r2SCAN meta-GGA run on CuGe12Si16P3 in P1, no. 1, interstitial oxygen finished: change in cell volume induced by one extra oxygen atom = 11.7 Å3, O-induced change in net cell magnetic moment (one atom added) = 0.00 μ_B
r2SCAN meta-GGA run on Al3Zr3C5 in P63/mmc, no. 194, interstitial oxygen finished: change in cell volume induced by one extra oxygen atom = 8.7 Å3, O-induced change in net cell magnetic moment (one atom added) = 0.00 μ_B
r2SCAN meta-GGA run on PtSi64 in R-3m, no. 166, interstitial oxygen finished: change in cell volume induced by one extra oxygen atom = 11.6 Å3, O-induced change in net cell magnetic moment (one atom added) = 0.00 μ_B
r2SCAN meta-GGA run on Ga5CuO8 in F-43m, no. 216, oxygen self-interstitial finished: change in cell volume induced by one extra oxygen atom = 3.0 Å3, O-induced change in net cell magnetic moment (one atom added) = 0.94 μ_B
r2SCAN meta-GGA run on Hf4SiN3 in P63/mmc, no. 194, interstitial oxygen finished: change in cell volume induced by one extra oxygen atom = 6.9 Å3, O-induced change in net cell magnetic moment (one atom added) = 0.00 μ_B
r2SCAN meta-GGA run on Bi6Sr4O19 in I23, no. 197, oxygen self-interstitial finished: change in cell volume induced by one extra oxygen atom = 5.5 Å3, O-induced change in net cell magnetic moment (one atom added) = 1 μ_B
r2SCAN+U run on NiBi2O6 in P42/mnm, no. 136, oxygen self-interstitial finished: change in cell volume induced by one extra oxygen atom = 11.8 Å3, O-induced change in net cell magnetic moment (one atom added) = 0.86 μ_B, unsigned volume change induced by one extra oxygen atom = 11.84 Å3
r2SCAN meta-GGA run on ordered Hf0.2Zr0.8N in I4/m, no. 87, interstitial oxygen finished: change in cell volume induced by one extra oxygen atom = 11.1 Å3, O-induced change in net cell magnetic moment (one atom added) = 0.00 μ_B
r2SCAN meta-GGA run on CoCN2 in P63/mmc, no. 194, interstitial oxygen finished: change in cell volume induced by one extra oxygen atom = 7.1 Å3, O-induced change in net cell magnetic moment (one atom added) = 0.00 μ_B
r2SCAN meta-GGA run on Ni8La15O32 in Cm, no. 8, oxygen self-interstitial finished: change in cell volume induced by one extra oxygen atom = 6.3 Å3, O-induced change in net cell magnetic moment (one atom added) = 0.00 μ_B, unsigned volume change induced by one extra oxygen atom = 6.26 Å3
r2SCAN meta-GGA run on Th5Pr3As8 in R-3m, no. 166, interstitial oxygen (remark: 4f moments left out) finished: change in cell volume induced by one extra oxygen atom = 5.4 Å3, O-induced change in net cell magnetic moment (one atom added) = 0.00 μ_B
r2SCAN meta-GGA run on alpha-Si3N4, interstitial oxygen finished: change in cell volume induced by one extra oxygen atom = 6.3 Å3, O-induced change in net cell magnetic moment (one atom added) = 0.00 μ_B
r2SCAN meta-GGA run on Zr2GaC in P63/mmc, interstitial O finished: change in cell volume induced by one extra oxygen atom = 6.3 Å3, O-induced change in net cell magnetic moment (one atom added) = 0.00 μ_B
r2SCAN meta-GGA run on Fe9Co7 in Pm-3m, interstitial O finished: change in cell volume induced by one extra oxygen atom = 10.7 Å3, O-induced change in net cell magnetic moment (one atom added) = 0.44 μ_B
r2SCAN meta-GGA run on Fe3Pd in Fm-3m, interstitial O finished: change in cell volume induced by one extra oxygen atom = 10.6 Å3, O-induced change in net cell magnetic moment (one atom added) = -0.13 μ_B
r2SCAN+U run on W2CoYO8 in P2, no. 3, oxygen self-interstitial finished: change in cell volume induced by one extra oxygen atom = 4.2 Å3, O-induced change in net cell magnetic moment (one atom added) = 0.00 μ_B, unsigned volume change induced by one extra oxygen atom = 4.19 Å3
r2SCAN meta-GGA run on Zr2TaC3 in I4/mmm, interstitial O finished: change in cell volume induced by one extra oxygen atom = 11.2 Å3, O-induced change in net cell magnetic moment (one atom added) = 0.00 μ_B
r2SCAN meta-GGA run on ordered Ge0.25Si0.75 in P-4m2, no. 115, interstitial oxygen finished: change in cell volume induced by one extra oxygen atom = 12.8 Å3, O-induced change in net cell magnetic moment (one atom added) = 0.00 μ_B